DFT results

## ZrSSe, two-dimensional crystal
WC results
hole effective mass (harmonic mean over directions): 0.192 m_e